Simulation summary

Within CCSD(T)//ωB97X-D3(BJ), the gas-phase oxidative-addition pathway from Pt(CH2CHCH2)2 + H2O to PtH(CH2CHCH2)2(OH) (remark: the same calculation in ωB97M-V missed its lab check on activation energies; part of the path wasn't followed, so the barrier may be higher; its basis overbinds saddles with such heavy atoms, so the barrier is probably too low) is found to have an enthalpy of activation at 298 K (singlet pathway, from separated reactants) of 193.7 kJ mol⁻¹.
Within PBE0-D3(BJ)//ωB97X-D3(BJ), the gas-phase ion-pair formation e⁻ + Y(NEtMe)2(OH) → Y(NEtMe)2⁺ (rearranged) + OH⁻ + e⁻ (remark: not checked against measurements) is found to have a thermochemical threshold E_th(0 K) of 8.47 eV.